Crystal  Case  Theory  Remark  Result
OH-terminated α-cristobalite SiO2(101) with 4.9 OH nm⁻² as single silanols  reaction O-SiMe(OMe)2* + H2O → O-SiMe(OH)(OMe)* + MeOH (co-reactant's ligand exchange; following O-H* + SiMe(OMe)3 → O-SiMe(OMe)2* + MeOH; the grafted Si is bonded to one O of the surface), 1.63 nm² surface cell  RPBE//r2SCAN+rVV10  not checked against measurements  energy change on reactant adsorption (adsorbed minus separated) -0.34 eV; reaction energy with reactants and products at infinite separation -0.01 eV; overall reaction energy at the most favourable site found (isolated reactants → isolated products) -0.11 eV; ΔE_rxn from separated reactants to products still adsorbed on the surface -0.28 eV; desorption energy of the gaseous byproduct 0.28 eV
H/Ge(110) at a coverage of one H on every top-layer Ge atom  etch step (*Ge)(*GeH)2GeF + HF(g) → (*GeH)2GeF2 + *GeH (HF breaking the Ge-Ge back bond), 1.36 nm² supercell  RPBE//r2SCAN+rVV10  not checked against measurements  energy change on adsorption of the intact reactant (negative if bound) -0.18 eV; product energy relative to the separated reactants 0.15 eV
H/Si(111) at a coverage of one H on every top-layer Si atom  etch step (*Si)3SiCl + HF(g) → (*Si)2SiClF + *SiH (HF breaking the Si-Si back bond), 1.15 nm² supercell  HSE06-D3(BJ)//r2SCAN+rVV10  not checked against measurements  energy change on adsorption of the intact reactant (negative if bound) -0.21 eV
Si3N4 (amorphous, surface NH2: 4.3 nm⁻², surface NH: 4.3 nm⁻²)  etch step (*N)2(*NH)SiF + HF(g) → (*N)2SiF2 + *NH2 (HF breaking the Si-N back bond (to *NH)), reacting Si: initial d(Si-F) = 1.61 Å, d(Si-N) = 1.70, 1.78, 1.82 Å, 1.70 Å bond broken, 1.16 nm² supercell  rev-vdW-DF2//r2SCAN+rVV10  not checked against measurements; a proton is already shared or passed in the adsorbed state; one patch of a glass that a learned potential made; one site of one small amorphous model; the surface is metastable, as it has a lower form  energy change on adsorption of the intact reactant (negative if bound) -0.78 eV